compound; symmetry; case; method; remark; result
ordered Mg0.5Cd0.5S0.5Se0.5(010) surface; Pmc21, #26; t_film = 7.2 Å; PBEsol+D3; doubtful: it includes the strain energy of another functional's geometry; surface energy 0.55 J/m²
Heusler TiPd2Al; Fm-3m; (110) surface, 19.7 Å film; DFT (PBEsol); -; surface energy 1.66 J/m²
tetragonal YNbO4(001) surface; I41/a, #88; t_film = 5.4 Å; r2SCAN+D3(BJ); -; ionization potential 7.57 eV
InGaTe3; Cc, #9; -; DFT (PBEsol); -; calculated band gap 0.63 eV
YRuO4; P21/c; (001) surface, 7.2 Å film; HISS+SOC; doubtful; calculated smallest direct gap 1.231 eV
V6AlFeN2; Amm2, #38; -; HISS; -; calculated band gap 0.00 eV
CoPt3; Pmmm, #47; -; r2SCAN meta-GGA; -; energy of formation -0.09 eV per atom
Hf2Mn3Ga(10-10) surface; P63/mmc, #194; t_film = 8.5 Å; DFT (PBEsol); -; net moment 0.28 μB per atom
hexagonal LaBr3(0001) surface; P63/m, #176; t_film = 15.6 Å; r2SCAN meta-GGA; -; ionization potential 6.83 eV
Ba3NiGe2O8; P-3m1, #164; F-for-O substitution (5-fold site), 1 in every 16 substituted; SOGGA; -; "net spin moment of the cell 3.002 μB; largest spin moment on one atom 1.355 μB"
Zr4Al(110) surface; I4/m, #87; t_film = 5.0 Å; DFT-LDA; -; density of states within about 0.2 eV of the Fermi level 1.423 states/eV per atom
SrPdZnSn2; -; (100) film, about 9 Å thick (on the ordered crystal's own axes), with Pt for the outermost Pd; HSE06 hybrid DFT; -; work function 3.93 eV